{"formula": "Hf6CO", "sg": "P-31c", "xc": "DFT-r2SCAN", "elastic constant (C11) [GPa]": 256, "elastic constant (C12) [GPa]": 104, "elastic constant (C13) [GPa]": 90.3, "elastic constant (C33) [GPa]": 281, "elastic constant (C44) [GPa]": 88.1, "elastic constant (C15) [GPa]": -1.9}
{"formula": "ZrNi5P2", "sg": "Immm", "xc": "DFT-r2SCAN", "elastic constant (C11) [GPa]": 311, "elastic constant (C12) [GPa]": 123, "elastic constant (C13) [GPa]": 150, "elastic constant (C22) [GPa]": 405, "elastic constant (C23) [GPa]": 136, "elastic constant (C33) [GPa]": 328}
{"formula": "Hf2Zr3Zn3", "sg": "Immm", "xc": "DFT-r2SCAN", "elastic constant (C11) [GPa]": 151, "elastic constant (C12) [GPa]": 93.2, "elastic constant (C13) [GPa]": 88.2, "elastic constant (C22) [GPa]": 165, "elastic constant (C23) [GPa]": 55.1, "elastic constant (C33) [GPa]": 198}
{"formula": "Sr5Ge2As", "sg": "I4/mcm", "xc": "DFT-r2SCAN", "elastic constant (C11) [GPa]": 79.4, "elastic constant (C12) [GPa]": 15.8, "elastic constant (C13) [GPa]": 20.1, "elastic constant (C33) [GPa]": 51.1, "elastic constant (C44) [GPa]": 24.4, "elastic constant (C66) [GPa]": 30.6}
{"formula": "MgZr6N", "sg": "P-1", "xc": "DFT-r2SCAN", "elastic constant (C11) [GPa]": 134, "elastic constant (C12) [GPa]": 41.6, "elastic constant (C13) [GPa]": 51.7, "elastic constant (C22) [GPa]": 164, "elastic constant (C23) [GPa]": 52.3, "elastic constant (C33) [GPa]": 182}
{"formula": "CuNpO4", "sg": "P2_1/c", "xc": "DFT-r2SCAN", "elastic constant (C11) [GPa]": 191, "elastic constant (C12) [GPa]": 100, "elastic constant (C13) [GPa]": 82.5, "elastic constant (C22) [GPa]": 157, "elastic constant (C23) [GPa]": 90.3, "elastic constant (C33) [GPa]": 166}
{"formula": "Sc8PdAg2", "sg": "C2/m", "xc": "DFT-r2SCAN", "elastic constant (C11) [GPa]": 116, "elastic constant (C12) [GPa]": 45.4, "elastic constant (C13) [GPa]": 56.4, "elastic constant (C22) [GPa]": 123, "elastic constant (C23) [GPa]": 52.9, "elastic constant (C33) [GPa]": 120}
{"formula": "Nb3Te2", "sg": "I4/mmm", "xc": "r2SCAN+rVV10", "elastic constant (C11) [GPa]": 207, "elastic constant (C12) [GPa]": 69.2, "elastic constant (C13) [GPa]": 23.5, "elastic constant (C33) [GPa]": 60.3, "elastic constant (C44) [GPa]": 11.0, "elastic constant (C66) [GPa]": 78.7}
{"formula": "Mg(BF4)3", "sg": "P6_3/m", "xc": "r2SCAN+rVV10", "elastic constant (C11) [GPa]": 25.0, "elastic constant (C12) [GPa]": 17.6, "elastic constant (C13) [GPa]": 14.9, "elastic constant (C33) [GPa]": 122, "elastic constant (C44) [GPa]": 19.9}
{"formula": "KHCO2", "sg": "Cmcm", "xc": "DFT-r2SCAN", "elastic constant (C11) [GPa]": 49.6, "elastic constant (C12) [GPa]": 22.2, "elastic constant (C13) [GPa]": 15.5, "elastic constant (C22) [GPa]": 38.7, "elastic constant (C23) [GPa]": 8.3, "elastic constant (C33) [GPa]": 36.5}
{"formula": "DyTi2Ga4", "sg": "I4/mmm", "xc": "DFT-r2SCAN", "elastic constant (C11) [GPa]": 200, "elastic constant (C12) [GPa]": 81.4, "elastic constant (C13) [GPa]": 50.2, "elastic constant (C33) [GPa]": 173, "elastic constant (C44) [GPa]": 46.7, "elastic constant (C66) [GPa]": 98.5}
{"formula": "CaHfSb2", "sg": "R-3m", "xc": "r2SCAN+rVV10", "elastic constant (C11) [GPa]": 109, "elastic constant (C12) [GPa]": 30.7, "elastic constant (C13) [GPa]": 45.7, "elastic constant (C33) [GPa]": 95.6, "elastic constant (C44) [GPa]": 52.1, "elastic constant (C14) [GPa]": 21.0}
{"formula": "BaV8O16", "sg": "P-1", "xc": "r2SCAN+U", "elastic constant (C24) [GPa]": -14.7, "elastic constant (C25) [GPa]": 9.3, "elastic constant (C26) [GPa]": 1.6, "elastic constant (C34) [GPa]": 9.0, "elastic constant (C35) [GPa]": 15.5, "elastic constant (C36) [GPa]": -7.4}
{"formula": "Ba2RhIn", "sg": "Amm2", "xc": "DFT-r2SCAN", "remark": "elastically unstable", "elastic constant (C44) [GPa]": 11.5, "elastic constant (C55) [GPa]": -12.1, "elastic constant (C66) [GPa]": 17.0}
{"formula": "Y3Fe2Si3", "sg": "Cmcm", "xc": "DFT-r2SCAN", "elastic constant (C44) [GPa]": 60.8, "elastic constant (C55) [GPa]": 77.5, "elastic constant (C66) [GPa]": 90.7}
{"formula": "Ca2Pd2Pt", "sg": "Immm", "xc": "DFT-r2SCAN", "elastic constant (C11) [GPa]": 182, "elastic constant (C12) [GPa]": 94.8, "elastic constant (C13) [GPa]": 35.3, "elastic constant (C22) [GPa]": 165, "elastic constant (C23) [GPa]": 49.2, "elastic constant (C33) [GPa]": 120}
{"formula": "La4YSb5", "sg": "I4/m", "xc": "r2SCAN+rVV10", "elastic constant (C16) [GPa]": 19.5}
{"formula": "Ba4Mo3O10", "sg": "C2/m", "xc": "r2SCAN+U", "elastic constant (C46) [GPa]": 2.1}
{"formula": "BaAlTaO5", "sg": "C2/c", "xc": "DFT-r2SCAN", "remark": "elastically unstable", "elastic constant (C11) [GPa]": 213, "elastic constant (C12) [GPa]": 72.0, "elastic constant (C13) [GPa]": 91.1, "elastic constant (C22) [GPa]": 289, "elastic constant (C23) [GPa]": 93.5, "elastic constant (C33) [GPa]": 250}
{"formula": "Ti5As3", "sg": "Pnma", "xc": "DFT-r2SCAN", "elastic constant (C44) [GPa]": 51.4, "elastic constant (C55) [GPa]": 62.2, "elastic constant (C66) [GPa]": 78.7}
{"formula": "NiIrF6", "sg": "P-31c", "xc": "r2SCAN+U", "elastic constant (C11) [GPa]": 86.8, "elastic constant (C12) [GPa]": 37.9, "elastic constant (C13) [GPa]": 50.6, "elastic constant (C33) [GPa]": 114, "elastic constant (C44) [GPa]": 49.5, "elastic constant (C15) [GPa]": 1.9}
{"formula": "KAu(IO3)4", "sg": "C2", "xc": "DFT-r2SCAN", "elastic constant (C11) [GPa]": 50.4, "elastic constant (C12) [GPa]": 11.3, "elastic constant (C13) [GPa]": 7.8, "elastic constant (C22) [GPa]": 27.4, "elastic constant (C23) [GPa]": 16.1, "elastic constant (C33) [GPa]": 52.2}
{"formula": "CaPd5In2", "sg": "Immm", "xc": "DFT-r2SCAN", "remark": "elastically unstable", "elastic constant (C44) [GPa]": 30.9, "elastic constant (C55) [GPa]": -1.1, "elastic constant (C66) [GPa]": 35.4}
{"formula": "Y2ScZr3N6", "sg": "C2/m", "xc": "DFT-r2SCAN", "elastic constant (C46) [GPa]": 13.3}